DFT results

EuCrO3 (space group Pnma) by DFT (PBEsol) (remark: not the ground state) -> E_f -2.62 eV/atom
rhombohedral Zr₂W₂C₃ (zirconium tungsten carbide) (space group R3̄m, #166), hafnium incorporated on the tungsten sublattice (HfW), 1 of 8 replaced by N12 (remark: doubtful: it includes the strain energy of another functional's geometry) -> energy of substitution -0.65 eV